{"formula": "TlAg5S3", "sg": "P63/mcm", "xc": "GGA-PBE", "magnetic moment [μB/atom]": 0.00}
{"formula": "CrB-type ScSi", "xc": "r²SCAN", "shear modulus [GPa]": 76, "modulus of elasticity in tension [GPa]": 184}
{"formula": "Nb", "xc": "GGA-PBE", "formation energy [eV atom⁻¹]": 0.00}
{"formula": "KRhSn2S6", "sg": "P-31m", "xc": "HSE", "computed direct band gap [eV]": 3.04}
{"formula": "NaAlS2", "sg": "I4/mcm", "xc": "HSEsol", "atomic volume [A^3/atom]": 19.4}
{"formula": "TiTa4O5", "sg": "C2/m", "xc": "GGA-PBE", "magnetic moment [μB/atom]": 0.00}
{"formula": "Eu2AlS3Br", "sg": "P2_1", "xc": "r2SCAN+rVV10", "formation energy [eV atom⁻¹]": -1.94}
{"formula": "WMoTe4", "sg": "P-6m2", "xc": "r²SCAN", "O2 mass uptake (step 1) [%]": 5.5}
{"formula": "ScFeH7", "sg": "R3m", "xc": "r²SCAN", "computed band-gap energy [eV]": 2.37}
{"formula": "TiCuGeSb", "sg": "P4/nmm", "xc": "r2SCAN+rVV10", "magnetic moment [μB/atom]": 0.00}
{"formula": "Y3FeAl3Ge2", "sg": "P-62m", "xc": "r²SCAN", "magnetic moment [μB/atom]": 0.00}
{"formula": "YTiB4", "sg": "Cmmm", "xc": "r²SCAN", "magnetic moment [μB/atom]": 0.08}
{"formula": "KCaSb", "sg": "Pnma", "case": "no spin", "xc": "r²SCAN", "computed direct band gap [eV]": 2.21}
{"formula": "Tm3Sc4S8", "sg": "P4/mmm", "xc": "GGA-PBE", "shear modulus [GPa]": 53, "modulus of elasticity in tension [GPa]": 131}
{"formula": "MnHg", "sg": "Pnma", "xc": "GGA-PBE", "magnetic moment [μB/atom]": 0.00}
{"formula": "Na2CoTiO4", "sg": "Imma", "xc": "r²SCAN", "atomic volume [A^3/atom]": 10.4}